First-principles data

CsRbK2Cd4As4 (C2/m, monoclinic), -1.2% uniaxial strain parallel to [001] by r²SCAN (remark: without LO-TO splitting) → top optical phonon 205 cm⁻¹
CV2 (P-3m1), +3.6% shear strain between [0001] and [1-100] by LDA (remark: without LO-TO splitting) → top optical phonon 723 cm⁻¹
V4CN (C2/m, monoclinic) by PBEsol (remark: without LO-TO splitting) → top optical phonon 744 cm⁻¹
ThTeF2 (Pmmn, orthorhombic), -2.4% [001] uniaxial strain, lateral dimensions fixed by Hartree-Fock (remark: without LO-TO splitting) → top optical phonon 395 cm⁻¹
NbVMn2 (Fm-3m) by PBEsol (remark: without LO-TO splitting) → top optical phonon 280 cm⁻¹
BaV2F6 (P-31m) by PBEsol (remark: not the ground state; without LO-TO splitting) → top optical phonon 426 cm⁻¹
PtPbAsO6 (P312) by PBEsol (remark: without LO-TO splitting) → top optical phonon 646 cm⁻¹
CaTiTeO6 (P312, trigonal) by r²SCAN (remark: without LO-TO splitting) → top optical phonon 695 cm⁻¹